{"compound": "LaIn", "space_group": "Cmcm, no. 63", "method": "r2SCAN meta-GGA", "abs. cross section per particle volume (small sphere in water, 400–700 nm) [μm²/μm³]": 22, "abs. cross section per particle volume (small sphere in water, 700–1350 nm) [μm²/μm³]": 5.7}
{"compound": "Ta₂V₄Ga₃C₃", "space_group": "C2/c, no. 15", "method": "r2SCAN meta-GGA", "ΔHf [eV/atom]": -0.6}
{"compound": "ScRhPtCu", "space_group": "Pmmm, no. 47", "method": "r2SCAN meta-GGA", "Drude plasma energy ħΩ_p [eV]": 4.61, "root mean square (RMS) electron velocity on the Fermi surface [×10⁵ m/s]": 4.97, "bulk resistivity × electron mean free path [×10⁻¹⁶ Ω m²]": 12.1, "minimum plasma frequency [eV]": 3.82, "maximum Drude plasma frequency [eV]": 5.04, "ρλ product along the best axis [×10⁻¹⁶ Ω m²]": 10.5}
{"compound": "Cu₂FeTi₃(PO₄)₆", "space_group": "P1, no. 1", "method": "r²SCAN+U", "Drude plasma energy ħΩ_p [eV]": 0.15, "root mean square (RMS) electron velocity on the Fermi surface [×10⁵ m/s]": 0.17, "bulk resistivity × electron mean free path [×10⁻¹⁶ Ω m²]": 437, "minimum plasma frequency [eV]": 0.05, "maximum Drude plasma frequency [eV]": 0.23, "ρλ product along the best axis [×10⁻¹⁶ Ω m²]": 189}